Calculated properties

bare Ru(0001) surface, C atom (in C6H5S; bonded to 2 C and S, and to Ru of the surface) of reacted PhSH (split into C6H5S (on Ru) and H (on Ru)), adsorbed at a surface density of 0.99 × 10¹⁴ per cm² by r2SCAN+rVV10 (remark: other products may be lower) -> bond distance R(C–C) 1.44 Å, length of the C–S bond 1.82 Å, length of the C-Ru bond to the substrate 2.10 Å, height relative to the topmost heavy atom of the surface before adsorption 2.0 Å
the Ca adatom on Ca/Si-terminated CrB-type CaSi(001), ideal cut by RPBE (remark: not checked against measurements; this ideal face wouldn't be stable in equilibrium) -> effective formation energy at 300 °C relative to the stoichiometric bulk crystal 0.48 eV
iPrNH2 adsorbed on hydroxylated α-Al2O3(0001), with 15.3 bridging OH per nm², molecular adsorbate, areal density 0.73 nm⁻² by HSE06-D3//r2SCAN+rVV10 (remark: not checked against measurements) -> adsorption energy (negative if bound) -0.68 eV
α-cristobalite SiO2(101) surface with 4.9 single silanol groups per nm², C atom (in C3H9AlNO; bonded to H, O and 2 C) of the adsorbed product of the step O-AlMe(OiPr)* + NH3 → O-Al(NH2)(OiPr)* + CH4 (earlier: AlMe2(OiPr) monomer binds at O-H and loses Me as CH4), adsorbed at a surface density of 0.61 × 10¹⁴ per cm² by r2SCAN ΔSCF on r2SCAN+rVV10 geometries (remark: not checked against measurements; the product may have lower forms) -> ΔE_B(C 1s) relative to C bound to H, O and 2 C in the free Me2Al(OiPr) molecule 0.06 eV, initial-state part of the C 1s shift (relative to C bonded to H, O and 2 C in gaseous AlMe2(OiPr)) 0.60 eV, final-state (screening) part of the C 1s shift (relative to C bonded to H, O and 2 C in gaseous AlMe2(OiPr)) -0.54 eV
glassy InGaZnO4, O atom (bonded to 2 In, 1 Ga and 1 Zn; 3.42 Å from the defect) at interstitial H (charge +1; as a hydroxyl; nearest metals Ga at 2.3 Å, In at 2.6 Å, Ga at 2.6 Å, Zn at 2.7 Å and Ga at 2.9 Å) by DFT-r2SCAN (remark: such values missed their lab check; a learned potential made the glass) -> ¹⁷O quadrupole coupling constant (C_Q) 2.04 MHz, η (EFG) 0.83
F on O's site in amorphous In-Ga-Zn oxide (In:Ga:Zn = 4:2:3), at an O site originally bonded to In at 2.05 Å, In at 2.10 Å, In at 2.11 Å by HISS (remark: a learned potential made the glass; not checked against measurements; one site in one model) -> E_CBM - E(−/+) -0.36 eV
amorphous oxide of In and Zn in the atomic ratio 1:3, O atom (neighbours Zn at 1.88 Å (which has 4 O), Zn at 1.91 Å (4 O), Zn at 1.96 Å (4 O)), melt-quench model no. 1, without defects, 1 eV smearing, energy calibration from the experimental ZnO peak position by r2SCAN with half a core hole (remark: not checked against measurements; a learned potential made the glass) -> oxygen K-edge photoabsorption cross section at peak 1 of 4 1.01 Mb, O K-edge absorption cross section at the 2nd of 4 peaks 0.85 Mb, O K-edge absorption cross section at the 3rd of 4 peaks 0.52 Mb, cross section at the 4th of 4 maxima in the O K-edge XANES 0.56 Mb
CH3OH on the Al-terminated (110) surface of Al3Ta by r2SCAN+rVV10//rev-vdW-DF2 (remark: the same calculation in rev-vdW-DF2 missed its lab check on binding energies) -> Gibbs free energy change on adsorption (harmonic) at 200 °C and 10 Pa 0.36 eV, Gibbs free energy change on adsorption (harmonic) at 300 °C and 10 Pa 0.59 eV, Gibbs free energy change on adsorption (harmonic) at 400 °C and 10 Pa 0.82 eV
CH2CCHCCH* → CH2CCH* + CHC* on Mo(111) by r2SCAN+rVV10//rev-vdW-DF2 (remark: the same calculation in rev-vdW-DF2 missed its lab check) -> activation energy from the adsorbed reactant 0.64 eV, apparent activation barrier, referenced to the gas-phase reactant -5.15 eV
Si2Ti (Cmcm), oxygen atoms inserted at random interstitial positions, 6.1 for every 100 atomic sites of the perfect crystal by DFT-PBEsol -> ρ_calc 4.04 g/cm3, ΔV/V_0 vs. the defect-free crystal with equal site count (uncertainty ≥ 0.5 percentage points) 5.1 %
gaseous SiMe3(NiPr2)⁺, doublet, cation of: (diisopropylamino)trimethylsilane by ωB97X-D3(BJ) -> q_Hirshfeld(Si) 0.45 e, Hirshfeld partial charge on each Me ligand -0.01 e, Hirshfeld charge on the diisopropylamido ligand 0.59 e, Hirshfeld atomic spin population of silicon 0.03, lowest Hirshfeld spin population among the CH3 ligands 0.00, max. Hirshfeld spin population per Me ligand 0.03
diamond cubic Si (Fd-3m), interstitial arsenic, spin magnetic moments of 0 and 1 μB in charge states +3 and +2, respectively by DFT-r2SCAN (remark: the same atoms are lower as another defect; it has rearranged away from the named sites; one charge is never the lowest (negative U); one vibration describes it poorly; such values missed their lab check) -> effective phonon energy at charge +3, +3/+2 configuration coordinate 28 meV, effective phonon energy at charge +2, +3/+2 configuration coordinate 14 meV